OsAl (Pm3̄m), one He atom captured by the Al monovacancy, He (neighbours: 7 Al, 7 Os), one Os shifted to an Al site, energy incl. vacancy formation, He referenced to gaseous He, removed Al to the pure element
functional: r2SCAN
remark: not checked against measurements
dissolution energy neglecting zero-point vibrations: 4.94 eV
ZPE-corrected solution energy: 5.03 eV

a bilayer of SnSSe (Se-Sn-S from the bottom) on ZrS2 in AbC BcA stacking, sites lettered from the bottom, anions in capitals, strained to a common lattice
functional: optB86b-vdW
remark: not checked against measurements; sensitive to the choice of valence shells
bilayer energy minus that of the AbC AbC stacking sequence: 16.69 meV per unit cell
interlayer separation measured between the facing planes of atoms: 3.092 Å

ordered Mg₀.₇₅Cd₀.₂₅Te (P4̄3m), La dopant on a Mg site, ordered alloy, elemental reference states for all atomic chemical potentials
functional: r2SCAN+rVV10 with HSE06 band edges
remark: not checked against measurements
defect formation energy with EF halfway between the VBM and CBM: -0.71 eV
q minimizing the formation energy E_f(q) at EF = Eg/2 above the VBM: 1 e

CdTe (F-43m), in biaxial tension in (100), equal strains in the plane, free along its normal
functional: r2SCAN
remark: on a k-mesh that may miss the band edges; past the first instability in r2SCAN
theoretical Eg at 20% in-plane biaxial strain: 0.00 eV
theoretical Eg at 22% in-plane biaxial strain: 0.00 eV
theoretical Eg at 24% in-plane biaxial strain: 0.00 eV
theoretical Eg at 25% in-plane biaxial strain: 0.00 eV
theoretical Eg at 26% in-plane biaxial strain: 0.00 eV

amorphous InGaZnO4 (cooled at 3 K/ps), O atom (bonded to 2 In and 1 Zn; 3.46 Å from the defect) at an O vacancy holding one H (charge -1; as H on metal; the missing O was bonded to 2 In and 2 Zn; nearest metals In at 1.7 Å, Zn at 1.9 Å, In at 2.1 Å, Zn at 2.4 Å and Ga at 3.4 Å)
functional: r2SCAN
remark: such values missed their lab check; a learned potential made the glass; it may ionize in a larger cell; metals trap two of the electrons, and in HSE06 such forms are almost never as stable as charge +1
C_Q(¹⁷O): 5.76 MHz
quadrupole asymmetry parameter η: 0.36

TiN(100) clean surface, reaction InMe3 → InMe2* + Me* (dissociative adsorption), surface cell area 1.16 nm²
functional: RPBE//r2SCAN+rVV10
remark: r2SCAN+rVV10 missed its lab check on barriers; a structure isn't fully relaxed
activation energy from the adsorbed state: 0.70 eV
transition state energy with respect to the isolated reactants: 0.87 eV
reverse barrier height Eb,rev: 0.11 eV
energetic span of the reaction path (largest rise from any state to a later one): 0.87 eV

interstitial H near the GeO₂/Ge(110) interface, interface 2, 2.4 Å on the Ge side, 2 Ge coordination for charge +1, 1 Ge coordination for charge -1, EF = EV of Ge, μ referenced to H₂ molecules
functional: HISS
remark: one site in one model; not checked against measurements
E_form(q = +1): 0.94 eV
E_form(q = 0): 1.87 eV
E_form(q = -1): 2.20 eV

gaseous GeHMe3, name: trimethylgermane
functional: binary-encounter-Bethe (BEB) theory on G0W0 levels//ωB97X-D3(BJ)
remark: not checked against measurements
total electron impact ionisation cross-section at 100 eV: 13.2 Å²
total electron impact ionisation cross-section at 200 eV: 10.1 Å²
total electron impact ionisation cross-section at 500 eV: 5.74 Å²
total electron impact ionisation cross-section at 1000 eV: 3.44 Å²

(100)-oriented Si₀.₅Ge₀.₅ in the 2×1 dimer reconstruction with one chemisorbed H at every dimer atom, surface Ge atom (bonded to H and 2 Ge, and to Ga of the adsorbate; 0.1 Å above the adsorbate-free surface's top heavy atom) beside reacted GaCl3 (inserted into a surface Ge-Si bond), coverage 0.82 × 10¹⁴ cm⁻²
functional: r2SCAN ΔSCF on r2SCAN+rVV10 geometries
remark: its lab check passed, but had no case like this; one random arrangement of the alloy; a 3p hole stands in for the 3d one; other products may be lower
Ge 3d5/2 binding energy (referenced to the vacuum level of the adsorbate-free surface, calibrated to one measured line): 33.79 eV
Ge 3d5/2 CLS relative to the substrate component: 0.15 eV
Ge 3d5/2 BE shift from the substrate line (initial-state part only): -0.06 eV
Ge 3d5/2 final-state shift vs. the substrate line: 0.21 eV

Zn2SnO4 (P4122) with F on 3.12% of the O sites (1.5×10²¹ cm⁻³), periodic array of neutral dopants, site beside 3 Zn and 1 Sn, at the undoped r2SCAN lattice, site symmetry 1, no spin-orbit coupling
functional: LAK on r2SCAN geometries
remark: not checked against measurements; another form is close in energy, and other methods may prefer it
εF − εc for the undoped host with a jellium background at matched electron concentration: 1.366 eV

tungsten disilicide (WSi₂) (I4/mmm), interstitial Re
functional: r2SCAN
remark: not checked against measurements; may not be converged with the cell's size
dissolution energy of Re, referenced to bulk Re: 8.34 eV

Ti(N(CH3)2)2Cl2 adsorbed on Si-terminated C54-TiSi2(111) precovered with 3.7 N(CH3)2 per nm², 1.36 nm² cell
functional: optB88-vdW//rev-vdW-DF2
remark: the same calculation in rev-vdW-DF2 missed its lab check on clean surfaces; it binds differently on the clean surface
shift in adsorption energy vs. the clean surface (positive if weaker): 1.14 eV

iridium (Ir) (Fm3̄m), randomly distributed substitutional W on Ir sites, c = 2.9/100 per lattice site
functional: PBEsol
electronic density of states at the Fermi energy, N(EF): 0.87 states/(eV atom)

Si–Si bond-breaking reaction of HF₂⁻ with SiH₃-SiH₃, a cluster model for silicon, in water, 2 additional explicit H₂O, etchant at 1 mol L⁻¹, associative reaction path
functional: LC-ωPBE-D3(BJ)/SMD//B3LYP-D4
remark: this method missed its lab check; no saddle was found, so a constrained structure stands in for it
relative Gibbs energy of TS2 (Si-Si cleavage, 25 °C, separated reactants = 0): 112.4 kJ/mol

wurtzite aluminum nitride, complex formed by a Li dopant on an Al site and a Be dopant on an Al site, charge-state-specific ground-state geometry
functional: HSE06
remark: not checked against measurements
Ω_rel for q = -1 with EF at the valence-band maximum: -0.1 Å^3
relaxation volume (charge state -1, electron reservoir at the CBM): -7.1 Å^3
dΔE_f/dε for (001) in-plane biaxial strain (positive in tension), q = -1, εF = 0 at the VBM: -138 meV/%
strain derivative of the defect formation energy for uniaxial stress along [100] (tensile strain positive), charge state -1, EF at the VBM, minimum over defect orientations: -63 meV/%
maximum strain derivative of the defect formation energy over orientations, uniaxial tension along [100], charge state -1, Fermi level at the VBM: -41 meV/%

hydroxylated α-cristobalite SiO₂(101) (single silanols, 4.9 OH/nm²), Si atom (in C4H12NOSi; bonded to H, O and N, and to O of the surface) of the adsorbed product of the step O-SiH2(NHtBu)* + OH → O-SiH(NHtBu)(OH)* + H (earlier: SiH2(NHtBu)2 binds at O-H and loses NHtBu as tBuNH2), coverage 0.61 × 10¹⁴ cm⁻²
functional: PBEsol ΔSCF on r2SCAN+rVV10 geometries
remark: its lab check passed, but had no case like this; the product may have lower forms
Si 2p3/2 binding energy (referenced to the vacuum level of the adsorbate-free surface, calibrated to one measured line): 107.54 eV
Si 2p3/2 CLS relative to the substrate component: -0.86 eV

monoclinic gallium oxide, complex formed by a native O interstitial and interstitial H, net spin moment: 1 μB for charge 0, 0 μB for charge -1, metastable defect configuration for charge -1
functional: DD-r2SCAN + one-dimensional multiphonon theory with HSE06 coupling
remark: one charge is never the lowest (negative U); depends on where the coupling is taken; such values missed their lab check badly, and real capture can be far faster
electron capture cross-section σn at 300 K via direct multiphonon emission, defect charge q = 0 before capture: 3.7e-16 cm²

amorphous In-Zn mixed oxide with a molar In-to-Zn ratio of 2:1, O atom (neighbours Zn at 2.05 Å (which has 5 O), In at 2.09 Å (6 O), Zn at 2.10 Å (5 O), In at 2.13 Å (6 O)), pristine structure from quench run 1, 1 eV line broadening, absolute energy scale set by the measured peak of ZnO
functional: r2SCAN with a full core hole
remark: such values missed their lab check; a learned potential made the glass
onset energy of the oxygen K-edge NEXAFS spectrum at the 0.25 Mb level: 531.70 eV
intensity-weighted mean energy of the O K-edge absorption (528–548 eV): 538.35 eV
E_peak (O K-edge XAS, peak 1 of 3): 533.5 eV
position of the 2nd of 3 oxygen K-edge absorption peaks: 535.6 eV
O K-edge XAS peak energy E_peak (3rd of 3): 539.8 eV

the gas-phase ligand exchange Pt(CH3)2(cod) + SiH(CH3)3 → PtH(CH3)(cod) + Si(CH3)4, cod: 1,5-cyclooctadiene
functional: r2SCAN-D4//ωB97X-D3(BJ)
remark: not checked against measurements; part of the path wasn't followed, so the barrier may be higher
TS enthalpy at 298 K relative to separated reactants (singlet pathway, step 2 of 2): 86.7 kJ/mol

clean W(110), C atom (bonded to H and 2 C, and to 2 W of the surface; one of 3 alike) of intact adsorbed (benzene)(1,3-cyclohexadiene)ruthenium, coverage 0.88 × 10¹⁴ cm⁻²
functional: r2SCAN on r2SCAN+rVV10 geometries
remark: partly dissociated, with a bond stretched by over 18%
ground-state partial charge on C from Bader analysis: -0.32 e
C Bader charge (core-hole state, incl. hole charge): -1.21 e
number of electrons gained by the adsorbate on core-hole formation from Bader analysis, which overestimates the charge transfer: 0.89
spread of the C 1s initial-state shifts across like atoms (highest minus lowest): 0.29 eV

dimerized Si(100) (2×1) with a single F chemisorbed on every dimer atom, one impact of a neutral 5 eV F atom, at the instant of maximum force on the projectile, normal incidence onto a 0 K slab, aimed 0.1 Å from the highest Si, flight line 0.59 Å from F (1.5 Å above the top) and 0.10 Å from Si (at the top)
functional: r2SCAN molecular dynamics
remark: one trajectory, not a mean
net force on the projectile: 11.6 eV/Å
d(projectile–nearest Si): 1.40 Å
projectile depth below the topmost host atom (negative if above): -1.59 Å

V_N carrying 2 extra H atoms near the Si₂N₂O/Si(001) heterointerface, in the silicon, 0.2 Å away from interface 1
functional: HISS
remark: one site in one model; the defect moves or rebonds away from this site; the passivant doesn't stay bonded at the defect; not checked against measurements
total binding energy with respect to 2 isolated H atoms (positive = stable), with the charge state held at +1: 5.20 eV
binding energy relative to 2 atomic H (positive if bound), EF = 0 at the Si VBM: 5.20 eV
binding energy relative to 2 free H atoms (positive if bound), Fermi level at mid-gap of Si: 5.20 eV

niobium trialuminide (NbAl₃) (I4/mmm), one S atom captured by the Nb monovacancy, sulfur with 8 Al in its first coordination shell
functional: r2SCAN
lowest of the three local vibrational mode energies of S (host atoms fixed): 32 meV
intermediate ħω of the three localized S modes in a rigid host lattice: 32 meV
energy of the highest of the three local vibrational modes of S in a frozen host lattice: 38 meV

reaction MoH2Cp2* + H* → MoH2(Cp)* + CpH* on Mo(110) precovered with 11.4 H per nm², 1.75 nm² surface supercell
functional: RPBE//rev-vdW-DF2
remark: an adsorbate's ring lies on the surface, and has nearly left its metal; an adsorbed state may be short-lived; the barrier may be far too high, as the path may not begin at the reactant's lowest pose; the barrier may be too low, as DFT didn't follow the whole path; DFT didn't follow the whole path
E_act vs. separately adsorbed reactants: 1.93 eV

alpha-alumina, interstitial Co, charge 0, spin 1/2, about C1 symmetry, nucleus: Al with 5 O at 1.83 to 1.99 Å, 2.38 Å from the atom with the most spin
functional: r2SCAN on HSE06 geometries
remark: this charge is never the stable one
aluminum-27 nuclear quadrupole coupling eQV_zz/h: 4.96 MHz
Voronoi atomic spin population ρ: -0.018 electrons

monoclinic HfO2 (P21/c), vanadium (V, which isn't a vacancy) on Hf's site, charge -1, spin 1, about C1 symmetry, nucleus: Hf with 7 O at 2.04 to 2.25 Å, 3.4 Å from the atom with the most spin
functional: PBEsol on HSE06 geometries
Voronoi atomic spin population ρ: 0.002 electrons

reaction NiCp(NO)* → Ni(cyclo[CCHCHCHCH])(NO)* + H* on Al/Ni-terminated NiAl(110) precovered with 4.3 C2H5 per nm², 0.94 nm² surface supercell
functional: optB88-vdW//rev-vdW-DF2
remark: the same calculation in rev-vdW-DF2 missed its lab check on clean surfaces' barriers; the barrier may be too high, as the path starts above the reactants' lowest state; the layer rearranges into a higher form than its reference, and a lower one may exist
transition-state energy referenced to the vapor-phase reactant: 0.28 eV
change in transition-state energy from the clean surface, with both energies relative to the gas: 0.85 eV

W substituting for Si at the coincidence interface of Si-terminated CoSi2(111) with N-terminated WC-type TaN(0001), one solute atom per 0.86 nm², matched at 7:12 surface cells, rotated by 10.9°, TaN strained by -2.2% and -2.2%
functional: RPBE
remark: not checked against measurements; an idealized interface, with no sites tried inside the TaN; a lower structure may exist; the clean interface may be only metastable
minimum segregation energy over all sites, relative to a substitutional site in bulk CoSi₂ (negative if bound): -0.94 eV

the reaction Cu(Me-amd)* → Cu* + Me-amd* on Al-terminated θ-CuAl2(001) precovered with 21.9 Cu per nm², 1.46 nm² cell, Me-amd: N,N'-dimethylacetamidinate
functional: harmonic transition-state theory on r2SCAN+rVV10//rev-vdW-DF2
remark: the same calculation in rev-vdW-DF2 missed its lab check on clean surfaces' barriers; the layer has a lower arrangement that the search missed; the barrier may be too high, as the path starts above the reactants' lowest state; the surface itself rearranges; counts from the reactant's rearranged layer; the top may be too high, as its layer is in a higher form than the reactant's; the layer is metastable; may be too fast, as any rise to the separated fragments isn't counted
log10 of the reaction probability per incident gas molecule at 300 °C: 0.0

ruthenium (Ru) (P6₃/mmc), freestanding 2.99-nm-thick (0001)-oriented thin film, 14 atomic layers thick, top surface covered by an ordered hydrogen overlayer at 7.9 atoms nm⁻²
functional: r2SCAN
geometry-optimised interlayer separation (layers 1 and 2 from the top): 2.077 Å
geometry-optimised interlayer separation (layers 2 and 3 from the top): 2.130 Å
geometry-optimised interlayer separation (layers 3 and 4 from the top): 2.151 Å

reaction Hf(MeCp)2* → Hf(cyclo[C(CH2)CHCHCHCH])(MeCp)* + H* on Si-terminated HfSi(210) (axes b < c < a)
functional: RPBE//rev-vdW-DF2
remark: the barrier may be too low, as DFT didn't follow the whole path
activation energy from the adsorbed reactant: 0.65 eV

Pca2_1 ZrO₂ (101) slab in vacuum (8 cation layers), polar c axis, in-plane relaxed, areas of the as-cut cell, 1 OH⁻/H⁺ pairs (OH⁻ on the positive face, H⁺ on the negative face) per 37 Å² cell
functional: LDA on r2SCAN+rVV10 geometries
remark: not checked against measurements; rough, as the bare film leaves this phase
H₂O uptake energy of the bare film, normalised to the number of charge pairs placed on its faces (negative if favourable): -2.575 eV